With r²SCAN, we obtain for trigonal YbLuGa4 [#164] a magnetic moment per atom of 0.00 μB/atom.
Calculations on LiPt6B [R-3] with r²SCAN yield a magnetic moment per atom of 0.00 μB/atom.
Calculations on tetragonal Ta2NbBr7 [#139] with r²SCAN+D4 yield a magnetic moment per atom of 0.00 μB/atom.
With r²SCAN, we obtain for tetragonal ordered Ba0.5Sr0.5HfO3 [#121] a magnetic moment per atom of 0.00 μB/atom.
Calculations on Mo2CH [R-3m] with r²SCAN yield a magnetic moment per atom of 0.00 μB/atom.
Calculations on rhombohedral Ba2LaSbO6 [#148] with r²SCAN yield a magnetic moment per atom of 0.00 μB/atom.
With r²SCAN, we obtain for tetragonal SiO(SO4) [#97] a magnetic moment per atom of 0.00 μB/atom.
Calculations on RhIr3PbB4 [P-1] with GGA-PBE yield a magnetic moment per atom of 0.00 μB/atom.
Calculations on hexagonal TiFeAs [#189] with r²SCAN+rVV10 yield a magnetic moment per atom of 0.00 μB/atom.
With r²SCAN, we obtain for orthorhombic NpSc2Hf2Pt5 [#63] a magnetic moment per atom of 0.00 μB/atom.
Calculations on orthorhombic ReSbO6 [#46] with r²SCAN yield a magnetic moment per atom of 0.00 μB/atom.
Calculations on Li4NbSe2Cl3 [P63/mmc] with r²SCAN+rVV10 yield a magnetic moment per atom of 0.00 μB/atom.